Computed values

crystal	space group	case	theory	remark	result
Sc6AsS5	C2/m	-	DFT (PBEsol)	-	volume 17.5 Å³/atom
InBiS2(010) surface	C2/m	9.3 Å thick film	HSE06 hybrid DFT	-	calculated Eg (direct) 0.264 eV
MgCd4Se2Te3	Cm	neutral Cd vacancy defect (next to 3 Se and 1 Te), 30 atoms per supercell	DFT (PBEsol)	doubtful: the moment doesn't fit the electron count, so bands are partly filled on this k-mesh	calculated maximum gap around the Fermi energy 0.823 eV; calculated E_LUMO − E_HOMO 0.000 eV
HfZr2Zn3	P4/mmm	(110) surface, 4.6 Å film	HSE06 hybrid DFT	doubtful: the cell's symmetry or starting geometry may have kept it from a lower structure	DOS within ~0.2 eV of EF 0.908 states/eV per atom
ZnSnPBi	Cc	-	HSE06 hybrid DFT	-	enthalpy of formation -0.07 eV atom⁻¹
Hf2Ni2Sn(100) surface	P4_2/mnm	14.0 Å thick film	HISS	doubtful: it includes the strain energy of another functional's geometry	γ_surf 2.16 J/m^2
GaAl5As3Sb3	Pm	neutral Sb-on-Ga antisite, 48-atom cell, μi = μi(pure element)	r2SCAN meta-GGA	-	ΔEf 2.12 eV
TaNbGe	Pnma	substitutional As on the Ge site, substitution level 1/8	r2SCAN meta-GGA	-	lattice parameter a 6.798 Å; b lattice parameter 3.545 Å; c lattice constant 8.470 Å; ⟨d⟩ from the doped site to its 9 NNs 2.712 Å; volumetric strain based on volume per atom -0.060 %